With PBEsol+D3, we obtain for the (010) face of Ba1 Br1 H1 O1 (Pnma) (8.6-Å-thick slab) a CBM depth below vacuum of 2.0 eV. With r2SCAN+D3(BJ), we obtain for a sheet of Mo5 Se9 Te1 (Cm) (1 layer thick) (remark: doubtful) a CBM depth below vacuum of 4.1 eV. With DFT-HSE06, we obtain for the (100) face of Cu2 O2 S2 Sr2 Zn1 (I4/mmm) (7.9-Å-thick slab) a CBM depth below vacuum of 2.9 eV. With r2SCAN+D3(BJ)-ATM, we obtain for the (100) face of Al1 Ga1 Se4 Sr1 (P4/nbm) (3.8-Å-thick slab) a CBM depth below vacuum of 3.1 eV. With DFT-r2SCAN, we obtain for the (11-20) surface of MgZn4S4Te (R3m) (5.9 Å film) a CBM depth below vacuum of 3.1 eV. Calculations on a sheet of Br6 Sn1 Zr1 (C2/m) (1 layer thick) with DFT (LDA) yield a CBM depth below vacuum of 4.6 eV. Calculations on the (001) face of Bi1 Lu1 O4 (P2/c) (5.4-Å-thick slab) with DFT-HSE06 yield a CBM depth below vacuum of 5.6 eV. With DFT-r2SCAN, we obtain for the (100) face of Br2 Cl4 Cs2 Te1 (I4/mmm) (11.3-Å-thick slab) a CBM depth below vacuum of 3.9 eV. With DFT (LDA), we obtain for the (010) surface of Ta3O7F (Cmmm) (16.0 Å film) a CBM depth below vacuum of 3.7 eV. With DFT-r2SCAN, we obtain for the (100) face of Ge1 Sc2 Te4 (I4̄m2) (5.8-Å-thick slab) a CBM depth below vacuum of 4.1 eV. With DFT-PBEsol, we obtain for the (110) surface of RaF2 (Fm-3m) (9.0 Å film) a CBM depth below vacuum of 1.0 eV. With DFT-HSE06, we obtain for the (010) face of yttrium sulfide (Pnma) (5.7-Å-thick slab) a CBM depth below vacuum of 3.5 eV.